DFT results

HCO adsorbed on Rh(111) precovered with 9.9 F per nm², 1.01 nm² cell / optB88-vdW//rev-vdW-DF2 (remark: the same calculation in rev-vdW-DF2 missed its lab check on clean surfaces; an adsorbed state may be short-lived) / change in adsorption energy from the clean surface (positive if weaker): 0.21 eV